1. α-quartz SiO2, arsenic–nitrogen complex (As_Si–N_O), charge -1, spin 1/2, about C1 symmetry, nucleus: O with 1 Si at 1.60 Å and 1 As at 1.86 Å, 1.86 Å from the atom with the most spin: r2SCAN on HSE06 geometries (remark: this charge is never the stable one; in a test radical the isotropic part was over 25% off the all-electron value) ¹⁷O hyperfine coupling (Axx + Ayy + Azz)/3 -120 MHz, ¹⁷O anisotropic hfi parameter (A∥ − a)/2 -34.5 MHz
2. sapphire (Al2O3), carbon–hydrogen complex (C_Al–H_i), charge -1, spin 1/2, about C1 symmetry, nucleus: O with 1 C at 1.40 Å and 3 Al at 1.83 to 2.20 Å, 1.4 Å from the atom with the most spin: PBEsol on HSE06 geometries (remark: this charge is never the stable one) ¹⁷O hyperfine coupling (Axx + Ayy + Azz)/3 -17.6 MHz, ¹⁷O anisotropic hfi parameter (A∥ − a)/2 -15.0 MHz, oxygen-17 quadrupole coupling constant (QCC) -7.42 MHz, Voronoi spin population of the atom 0.084 electrons
3. monoclinic HfO2, hydrogen–hydrogen complex (H_i–H_i), charge +1, spin 1/2, about C1 symmetry, nucleus: O with 4 Hf at 2.12 to 2.28 Å, 2.13 Å from the atom with the most spin: PBEsol on HSE06 geometries (remark: this charge is never the stable one) ¹⁷O hyperfine coupling (Axx + Ayy + Azz)/3 0.30 MHz, ¹⁷O anisotropic hfi parameter (A∥ − a)/2 -5.78 MHz, oxygen-17 quadrupole coupling constant (QCC) -0.32 MHz, Voronoi spin population of the atom 0.073 electrons